Relaxed structures from a DFT study of Zn at the Σ27 (115)[1-10] symmetric tilt grain boundary in fcc Cu

They can include metastable forms and reference structures, such as a clean host or a free molecule. Learned potentials proposed many of the starting structures, and made any amorphous part.

A slab (Cu215Zn), relaxed in r2SCAN with the first 30 atoms held:
216
Lattice="7.5851 0 0 0 13.1378 0 0 0 37.52" pbc="T T F"
Cu 1.266 6.223 17.369
Cu 3.794 6.223 17.369
Cu 6.323 6.223 17.369
Cu 1.266 12.188 17.697
Cu 3.794 12.188 17.697
Cu 6.323 12.188 17.697
Cu 0.002 4.132 17.846
Cu 2.53 4.132 17.846
Cu 5.058 4.132 17.846
Cu 1.266 9.626 17.923
Cu 3.794 9.626 17.923
Cu 6.323 9.626 17.923
Cu 0.002 1.092 18.563
Cu 2.53 1.092 18.563
Cu 5.058 1.092 18.563
Cu 0.002 7.661 18.952
Cu 2.53 7.661 18.952
Cu 5.058 7.661 18.952
Cu 1.266 3.057 19.593
Cu 3.794 3.057 19.593
Cu 6.323 3.057 19.593
Cu 0.002 10.701 19.669
Cu 2.53 10.701 19.669
Cu 5.058 10.701 19.669
Cu 1.266 5.619 19.819
Cu 3.794 5.619 19.819
Cu 6.323 5.619 19.819
Cu 1.266 12.792 20.146
Cu 3.794 12.792 20.146
Cu 6.323 12.792 20.146
Cu 2.511 5.335 6.495
Cu 5.04 5.335 6.495
Cu 7.568 5.335 6.495
Cu 1.251 9.743 7.047
Cu 3.779 9.744 7.047
Cu 6.308 9.744 7.047
Cu 2.514 2.807 7.162
Cu 5.042 2.806 7.162
Cu 7.571 2.807 7.162
Cu 1.255 0.559 7.467
Cu 3.783 0.559 7.466
Cu 6.311 0.559 7.467
Cu 1.249 7.219 7.538
Cu 3.777 7.219 7.538
Cu 6.306 7.218 7.538
Cu 2.514 11.551 8.202
Cu 5.043 11.551 8.202
Cu 7.571 11.551 8.202
Cu 1.248 4.643 8.419
Cu 3.776 4.643 8.419
Cu 6.305 4.643 8.419
Cu 2.516 8.921 8.935
Cu 5.044 8.922 8.935
Cu 7.572 8.921 8.935
Cu 1.248 2.261 9.216
Cu 3.776 2.261 9.216
Cu 6.304 2.261 9.216
Cu 2.515 6.474 9.625
Cu 5.043 6.474 9.625
Cu 7.571 6.474 9.625
Cu 1.25 13.013 9.818
Cu 3.778 13.013 9.818
Cu 6.307 13.013 9.818
Cu 1.256 10.633 10.334
Cu 3.784 10.633 10.334
Cu 6.312 10.633 10.334
Cu 2.515 4 10.491
Cu 5.043 4 10.492
Cu 7.571 4 10.491
Cu 1.255 8.224 10.974
Cu 3.784 8.224 10.974
Cu 6.312 8.224 10.974
Cu 2.517 1.517 11.255
Cu 5.045 1.517 11.255
Cu 7.573 1.517 11.254
Cu 1.257 5.775 11.681
Cu 3.785 5.775 11.681
Cu 6.314 5.775 11.681
Cu 2.521 12.274 11.888
Cu 5.049 12.274 11.888
Cu 7.577 12.274 11.888
Cu 2.526 9.914 12.443
Cu 5.054 9.914 12.443
Cu 7.582 9.914 12.443
Cu 1.258 3.222 12.522
Cu 3.787 3.222 12.522
Cu 6.315 3.222 12.522
Cu 2.526 7.495 12.996
Cu 5.055 7.495 12.996
Cu 7.583 7.495 12.996
Cu 1.257 0.788 13.369
Cu 3.785 0.788 13.369
Cu 6.313 0.788 13.369
Cu -0.001 4.985 13.671
Cu 2.528 4.985 13.67
Cu 5.056 4.985 13.67
Cu 1.263 11.583 14.012
Cu 3.791 11.582 14.012
Cu 6.319 11.583 14.012
Cu 1.266 9.148 14.482
Cu 3.795 9.148 14.482
Cu 6.323 9.148 14.482
Cu 2.526 2.526 14.6
Cu 5.054 2.526 14.6
Cu 7.582 2.526 14.6
Cu 1.268 6.678 14.953
Cu 3.796 6.678 14.954
Cu 6.325 6.678 14.953
Cu 2.524 0.13 15.627
Cu 5.052 0.13 15.627
Cu 7.58 0.13 15.626
Cu 1.265 4.364 15.724
Cu 3.793 4.364 15.724
Cu 6.321 4.363 15.724
Cu 0.001 10.745 16.03
Cu 2.529 10.745 16.03
Cu 5.058 10.745 16.03
Cu 0.006 8.187 16.425
Cu 2.534 8.187 16.424
Cu 5.062 8.187 16.425
Cu 1.263 2.1 16.737
Cu 3.791 2.1 16.737
Cu 6.319 2.1 16.737
Cu 1.263 8.669 20.779
Cu 3.791 8.669 20.779
Cu 6.319 8.669 20.779
Cu 0.006 1.617 21.09
Cu 2.534 1.617 21.09
Cu 5.063 1.617 21.09
Cu 0.001 4.176 21.485
Cu 2.53 4.176 21.485
Cu 5.057 4.176 21.485
Cu 1.265 10.932 21.791
Cu 3.794 10.932 21.791
Cu 6.322 10.932 21.791
Cu 2.523 6.698 21.889
Cu 5.052 6.698 21.889
Cu 7.58 6.699 21.89
Cu 1.269 0.108 22.562
Cu 3.797 0.108 22.561
Cu 6.325 0.108 22.562
Cu 2.526 9.096 22.917
Cu 5.055 9.096 22.917
Cu 7.583 9.096 22.916
Cu 1.267 2.579 23.033
Cu 3.795 2.578 23.032
Cu 6.323 2.578 23.033
Cu 1.262 5.014 23.502
Cu 3.791 5.011 23.503
Cu 6.319 5.014 23.502
Cu 0 11.553 23.844
Cu 2.529 11.553 23.844
Cu 5.057 11.553 23.845
Cu 1.257 7.358 24.148
Cu 3.785 7.355 24.142
Cu 6.314 7.358 24.148
Cu 2.527 0.925 24.519
Cu 5.056 0.925 24.519
Cu 7.584 0.925 24.518
Cu 1.258 9.791 24.996
Cu 3.788 9.791 24.997
Cu 6.317 9.792 24.996
Cu 2.526 3.344 25.071
Cu 5.055 3.344 25.071
Cu 7.583 3.344 25.071
Cu 2.52 5.705 25.625
Cu 5.049 5.705 25.626
Cu 7.577 5.705 25.625
Cu 1.258 12.341 25.835
Cu 3.787 12.342 25.835
Cu 6.316 12.341 25.835
Cu 2.519 8.085 26.259
Cu 5.044 8.085 26.259
Cu 7.574 8.086 26.266
Cu 1.256 1.654 26.54
Cu 3.784 1.656 26.539
Cu 6.313 1.654 26.54
Cu 2.517 10.57 27.028
Cu 5.044 10.57 27.028
Cu 7.573 10.569 27.034
Cu 1.256 4.064 27.177
Cu 3.784 4.065 27.177
Cu 6.313 4.064 27.177
Cu 1.248 6.443 27.696
Cu 3.777 6.444 27.696
Cu 6.305 6.443 27.695
Cu 2.517 13.046 27.888
Cu 5.042 13.045 27.888
Cu 7.572 13.045 27.892
Cu 1.253 8.829 28.302
Cu 3.779 8.829 28.301
Cu 6.305 8.829 28.302
Cu 2.518 2.356 28.578
Cu 5.045 2.355 28.577
Cu 7.574 2.357 28.578
Cu 1.251 11.219 29.1
Cu 3.777 11.213 29.099
Cu 6.303 11.219 29.1
Cu 2.517 4.976 29.308
Cu 5.043 4.976 29.308
Cu 7.572 4.978 29.309
Cu 1.252 0.657 29.974
Cu 3.778 0.65 29.974
Cu 6.304 0.657 29.974
Cu 3.79 7.121 30.048
Cu 1.27 7.11 30.052
Cu 6.311 7.11 30.051
Cu 2.523 9.373 30.36
Cu 5.038 9.374 30.36
Cu 1.252 3.175 30.468
Cu 3.781 3.172 30.469
Cu 6.309 3.175 30.468
Zn 7.573 9.356 30.464
Cu 2.513 11.908 31.024
Cu 5.04 11.909 31.024
Cu 7.569 11.927 31.024

A slab (Cu215Zn), relaxed in r2SCAN with the first 30 atoms held:
216
Lattice="7.5851 0 0 0 13.1378 0 0 0 37.52" pbc="T T F"
Cu 1.266 6.223 17.369
Cu 3.794 6.223 17.369
Cu 6.323 6.223 17.369
Cu 1.266 12.188 17.697
Cu 3.794 12.188 17.697
Cu 6.323 12.188 17.697
Cu 0.002 4.132 17.846
Cu 2.53 4.132 17.846
Cu 5.058 4.132 17.846
Cu 1.266 9.626 17.923
Cu 3.794 9.626 17.923
Cu 6.323 9.626 17.923
Cu 0.002 1.092 18.563
Cu 2.53 1.092 18.563
Cu 5.058 1.092 18.563
Cu 0.002 7.661 18.952
Cu 2.53 7.661 18.952
Cu 5.058 7.661 18.952
Cu 1.266 3.057 19.593
Cu 3.794 3.057 19.593
Cu 6.323 3.057 19.593
Cu 0.002 10.701 19.669
Cu 2.53 10.701 19.669
Cu 5.058 10.701 19.669
Cu 1.266 5.619 19.819
Cu 3.794 5.619 19.819
Cu 6.323 5.619 19.819
Cu 1.266 12.792 20.146
Cu 3.794 12.792 20.146
Cu 6.323 12.792 20.146
Cu 2.511 5.335 6.495
Cu 5.04 5.335 6.495
Cu 7.568 5.335 6.495
Cu 1.251 9.744 7.046
Cu 3.779 9.744 7.046
Cu 6.308 9.744 7.046
Cu 2.514 2.806 7.161
Cu 5.042 2.806 7.161
Cu 7.571 2.806 7.161
Cu 1.255 0.558 7.466
Cu 3.783 0.558 7.466
Cu 6.312 0.558 7.466
Cu 1.249 7.219 7.538
Cu 3.777 7.219 7.537
Cu 6.306 7.219 7.538
Cu 2.514 11.55 8.202
Cu 5.043 11.551 8.202
Cu 7.571 11.55 8.202
Cu 1.248 4.643 8.419
Cu 3.776 4.643 8.419
Cu 6.305 4.643 8.419
Cu 2.516 8.922 8.934
Cu 5.044 8.922 8.934
Cu 7.572 8.922 8.934
Cu 1.248 2.261 9.215
Cu 3.776 2.261 9.215
Cu 6.305 2.261 9.215
Cu 2.515 6.474 9.624
Cu 5.043 6.474 9.624
Cu 7.571 6.474 9.624
Cu 1.25 13.012 9.818
Cu 3.779 13.013 9.818
Cu 6.307 13.013 9.818
Cu 1.256 10.633 10.334
Cu 3.784 10.633 10.334
Cu 6.312 10.633 10.334
Cu 2.515 4 10.491
Cu 5.043 4 10.491
Cu 7.571 4 10.491
Cu 1.255 8.224 10.973
Cu 3.783 8.224 10.973
Cu 6.312 8.224 10.974
Cu 2.517 1.517 11.254
Cu 5.045 1.517 11.254
Cu 7.574 1.517 11.254
Cu 1.257 5.775 11.68
Cu 3.785 5.775 11.68
Cu 6.314 5.775 11.68
Cu 2.521 12.274 11.888
Cu 5.05 12.274 11.888
Cu 7.578 12.274 11.888
Cu 2.526 9.914 12.443
Cu 5.054 9.914 12.442
Cu 7.582 9.914 12.442
Cu 1.258 3.222 12.522
Cu 3.787 3.222 12.522
Cu 6.315 3.222 12.522
Cu 2.526 7.495 12.996
Cu 5.055 7.495 12.996
Cu 7.583 7.495 12.996
Cu 1.257 0.788 13.368
Cu 3.785 0.788 13.369
Cu 6.314 0.788 13.369
Cu -0.001 4.985 13.67
Cu 2.528 4.985 13.67
Cu 5.056 4.985 13.67
Cu 1.263 11.582 14.012
Cu 3.791 11.582 14.012
Cu 6.319 11.582 14.012
Cu 1.266 9.148 14.482
Cu 3.795 9.148 14.482
Cu 6.323 9.148 14.482
Cu 2.526 2.526 14.6
Cu 5.055 2.526 14.6
Cu 7.583 2.526 14.6
Cu 1.268 6.678 14.953
Cu 3.796 6.678 14.953
Cu 6.325 6.678 14.953
Cu 2.524 0.13 15.626
Cu 5.052 0.13 15.627
Cu 7.581 0.13 15.626
Cu 1.265 4.363 15.723
Cu 3.793 4.364 15.723
Cu 6.322 4.364 15.724
Cu 0.001 10.745 16.03
Cu 2.529 10.745 16.03
Cu 5.058 10.745 16.03
Cu 0.006 8.187 16.425
Cu 2.534 8.187 16.425
Cu 5.062 8.187 16.425
Cu 1.263 2.1 16.736
Cu 3.791 2.1 16.737
Cu 6.32 2.1 16.737
Cu 1.263 8.669 20.779
Cu 3.791 8.67 20.778
Cu 6.319 8.669 20.778
Cu 0.006 1.617 21.09
Cu 2.535 1.617 21.09
Cu 5.063 1.617 21.09
Cu 0.001 4.175 21.485
Cu 2.529 4.176 21.485
Cu 5.058 4.175 21.486
Cu 1.266 10.933 21.791
Cu 3.794 10.933 21.791
Cu 6.322 10.933 21.791
Cu 2.524 6.698 21.889
Cu 5.052 6.698 21.889
Cu 7.58 6.698 21.888
Cu 1.269 0.11 22.563
Cu 3.798 0.11 22.563
Cu 6.326 0.11 22.563
Cu 2.526 9.096 22.915
Cu 5.055 9.095 22.915
Cu 7.583 9.096 22.914
Cu 1.267 2.578 23.034
Cu 3.795 2.578 23.034
Cu 6.324 2.578 23.034
Cu 1.262 5.013 23.503
Cu 3.791 5.011 23.503
Cu 6.319 5.011 23.503
Cu 0.001 11.555 23.845
Cu 2.529 11.555 23.844
Cu 5.058 11.554 23.843
Cu 1.257 7.357 24.144
Cu 3.785 7.356 24.143
Cu 6.314 7.356 24.143
Cu 0 0.927 24.522
Cu 2.527 0.926 24.522
Cu 5.056 0.926 24.522
Cu 1.26 9.792 24.992
Cu 3.787 9.792 24.991
Cu 6.317 9.792 24.991
Cu -0.001 3.344 25.074
Cu 2.526 3.343 25.074
Cu 5.055 3.343 25.074
Cu 2.521 5.704 25.625
Cu 5.05 5.705 25.623
Cu 7.578 5.704 25.625
Cu 1.259 12.343 25.835
Cu 3.788 12.344 25.835
Cu 6.315 12.344 25.835
Cu 2.519 8.087 26.256
Cu 5.046 8.088 26.255
Cu 7.574 8.087 26.256
Cu 1.256 1.653 26.549
Cu 3.784 1.653 26.545
Cu 6.314 1.653 26.546
Cu 2.517 10.568 27.024
Cu 5.045 10.568 27.021
Cu 7.573 10.569 27.024
Cu 1.257 4.062 27.184
Cu 3.786 4.063 27.18
Cu 6.312 4.063 27.18
Cu 1.251 6.444 27.688
Cu 3.782 6.446 27.689
Cu 6.305 6.446 27.689
Cu 2.513 13.04 27.896
Cu 5.044 13.041 27.893
Cu 7.575 13.04 27.896
Cu 1.25 8.821 28.296
Cu 3.779 8.828 28.297
Cu 6.306 8.828 28.297
Cu 2.519 2.355 28.589
Cu 5.045 2.35 28.584
Cu 7.572 2.355 28.589
Cu 1.249 11.19 29.097
Cu 3.779 11.206 29.096
Cu 6.304 11.207 29.096
Cu 2.521 4.992 29.301
Cu 5.043 4.98 29.308
Cu 7.565 4.992 29.301
Cu 3.788 0.64 29.988
Cu 6.298 0.64 29.988
Cu 1.258 7.119 30.046
Cu 3.788 7.124 30.046
Cu 6.313 7.124 30.046
Zn 1.25 0.703 30.119
Cu 2.516 9.362 30.353
Cu 5.044 9.368 30.354
Cu 7.572 9.362 30.353
Cu 1.251 3.237 30.47
Cu 3.78 3.178 30.472
Cu 6.309 3.179 30.472
Cu 2.515 11.873 31.032
Cu 5.041 11.888 31.027
Cu 7.567 11.874 31.032
